Calculated properties

## monoclinic iron(III) tantalate (space group P2/c, no. 13)
PBE results
maximum on-site magnetic moment: 3.73 Bohr magnetons
magnetisation μ0M: 0.00 T
magnetic energy difference ΔE = E_other − EFM (lowest-energy other order): -57.2 meV per magnetic atom
experimental value: FeTaO4 (P42/mnm): ordered moment 2.96 μB (for Fe, 77 K)

## ScCrF6 (space group Imma)
r²SCAN+U results
maximum on-site magnetic moment: 2.40 Bohr magnetons
magnetisation μ0M: 0.00 T
magnetic energy difference ΔE = E_other − EFM (lowest-energy other order): -3 meV per magnetic atom